Simulation summary

Calculations on the (110) surface of MgWRh2 (P4/mmm) (8.1 Å film) with GGA-PBEsol yield a surface energy of 2.2 J/m².
Calculations on CaAg2TeSe4(110) (#74) (8.5 Å thick film) with PET-OMAD-S (machine-learned potential) yield a surface energy of 0.3 J/m².
With LDA, we obtain for YSc2Sb3(100) (#139) (8.4 Å thick film) (remark: doubtful: it includes the strain energy of another functional's geometry) a surface energy of 1.2 J/m².
Calculations on D019 Co3Pt(0001) (#194) (4.1 Å thick film) with GGA-PBEsol yield a surface energy of 2.3 J/m².